First-principles data

Calculations on tetragonal calcium tin sulfide CaSnS$_{2}$ (space group #123) with PET-OMat-S (machine-learned potential) yield a lowest optical phonon frequency at Γ (imaginary shown as negative) of -61.98 cm⁻¹. With PET-OMAD-S (machine-learned potential), we obtain for tetragonal Ta-V compound Ta$_{5}$V$_{3}$ (space group #123) a lowest optical phonon frequency at Γ (imaginary shown as negative) of 33.01 cm⁻¹. Calculations on CoPdPt6Ge4 (space group Pm) with SevenNet-0 (machine-learned potential) (remark: doubtful: it relaxed to a cell whose proportions differ from the given one's by over 8%) yield a lowest optical phonon frequency at Γ (imaginary shown as negative) of 29.39 cm⁻¹. Calculations on rhombohedral magnesium tin oxide MgSnO$_{3}$ (space group #155) with DFT (PBEsol) yield a lowest optical phonon frequency at Γ (imaginary shown as negative) of 193.9 cm⁻¹, a mean high-frequency relative permittivity of 3.982, a zero-frequency electronic refractive index (directional average) of 1.996 and a birefringence Δn (n$_{e}$ − n$_{o}$) of 0.014. With DFT (PBEsol), we obtain for tetragonal Zr-V compound Zr$_{8}$V (space group #139) (remark: not the ground state; doubtful) a lowest optical phonon frequency at Γ (imaginary shown as negative) of -28.89 cm⁻¹. Calculations on monoclinic copper zirconium tin selenide Cu$_{4}$ZrSnSe$_{6}$ (space group #8) with MACE-MPA-0 (machine-learned potential) yield a lowest optical phonon frequency at Γ (imaginary shown as negative) of 34.21 cm⁻¹. With DFT (PBEsol), we obtain for hexagonal Hf-Rh-Ni-Al compound Hf$_{3}$RhNi$_{2}$Al$_{3}$ (space group #189) a lowest optical phonon frequency at Γ (imaginary shown as negative) of 106.1 cm⁻¹. With r2SCAN meta-GGA, we obtain for rhombohedral LuSF (space group #166) (sheared by +3.38% between the [0001] and [11-20] axes) a lowest optical phonon frequency at Γ (imaginary shown as negative) of 43.50 cm⁻¹, a mean high-frequency relative permittivity of 4.601 and a zero-frequency electronic refractive index (directional average) of 2.145. With GFN1-xTB (tight binding), we obtain for orthorhombic InB$_{3}$N$_{3}$P (space group #38) a lowest optical phonon frequency at Γ (imaginary shown as negative) of 19.49 cm⁻¹. Calculations on tetragonal Sc-Au-Pb compound ScAuPb$_{5}$ (space group #123) with PET-OMAD-S (machine-learned potential) yield a lowest optical phonon frequency at Γ (imaginary shown as negative) of 26.57 cm⁻¹. Calculations on cubic thallium sodium samarium chloride Tl$_{2}$NaSmCl$_{6}$ (space group #225) with PET-OMat-S (machine-learned potential) yield a lowest optical phonon frequency at Γ (imaginary shown as negative) of -63.96 cm⁻¹. With PET-OMat-S (machine-learned potential), we obtain for monoclinic bismuth tin selenide Bi$_{4}$SnSe$_{4}$ (space group #12) a lowest optical phonon frequency at Γ (imaginary shown as negative) of -43.43 cm⁻¹.